Calculations on interstitial-type H defect near the boundary of non-crystalline HfO$_2$ on non-crystalline In$_2$O$_3$ (3.4 Å inside a-HfO$_2$ from interface 1, coordinated by 1 O (q = +1) or 2 Hf (q = -1)) with r²SCAN (remark: one site in one model; shallow levels aren't counted; its depth differs with its charge) yield a q for E$_{VBM}$ ≤ E$_F$ ≤ E$_{CBM}$ in a-In$_2$O$_3$ of 1 e.